crystal	system	theory	remark	result
shorted thin-film capacitor of wurtzite-structured Al0.67Sc0.33N(0001) with Ti-terminated TiN(111) as top and bottom electrodes	8 cation planes thick, ordered alloy with zigzag chains of the rarer cation, rock-salt TiN strained to fit the film, abrupt single-domain model, with 1/3 N removed and 1/3 O added for each outermost cation at its top interface, polarized toward the top interface, planes counted from the interface that the polarization points away from	r2SCAN+rVV10	not checked against measurements; the electrode is strained by up to 5.6%	mean cation Bader charge in cation plane 1 2.14 e; mean cation Bader charge in cation plane 2 2.23 e; mean cation Bader charge in cation plane 3 2.23 e; mean cation Bader charge in cation plane 4 2.23 e; mean cation Bader charge in cation plane 5 2.23 e; mean cation Bader charge in cation plane 6 2.22 e
orthorhombic (Pca2_1) ZrO2(001) ferroelectric capacitor with N-terminated HfN(111) electrodes at zero bias	monodomain film 8 cation layers thick, rock-salt HfN strained into registry with it, atomically sharp interfaces, cubic fluorite taken as zero polarization, layer count starting next to the electrode that P points away from	r2SCAN+rVV10	not checked against measurements; an electrode reconstructed	mean cation Bader charge in cation plane 1 2.64 e; mean cation Bader charge in cation plane 2 2.68 e; mean cation Bader charge in cation plane 3 2.68 e; mean cation Bader charge in cation plane 4 2.68 e; mean cation Bader charge in cation plane 5 2.68 e; mean cation Bader charge in cation plane 6 2.68 e
shorted capacitor of tetragonal (P42/nmc) ZrO2 (100) between RuAl(110) electrodes	8 cation planes thick, clamped to the polar phase's lattice, pseudocubic indices, fourfold axis in the plane along the polar phase's long axis, CsCl-type RuAl strained to fit the film, abrupt single-domain model, planes counted from an interface, mean of both sides	r2SCAN+rVV10	not checked against measurements	mean cation Bader charge in cation plane 1 2.42 e; mean cation Bader charge in cation plane 2 2.67 e; mean cation Bader charge in cation plane 3 2.68 e; mean cation Bader charge in cation plane 4 2.68 e
orthorhombic (Pca2_1) Hf0.5Zr0.5O2(001) ferroelectric capacitor with Ta-terminated TaN(111) electrodes at zero bias	8 cation planes thick, ordered alloy, rock-salt TaN strained to fit the film, abrupt single-domain model, polarization counted from cubic fluorite, with 1/2 O removed for each outermost cation at its top interface, polarized toward the top interface, planes counted from the interface that the polarization points away from	r2SCAN+rVV10	not checked against measurements; an electrode reconstructed	mean cation Bader charge in cation plane 1 2.28 e; mean cation Bader charge in cation plane 2 2.66 e; mean cation Bader charge in cation plane 3 2.67 e; mean cation Bader charge in cation plane 4 2.67 e; mean cation Bader charge in cation plane 5 2.67 e; mean cation Bader charge in cation plane 6 2.67 e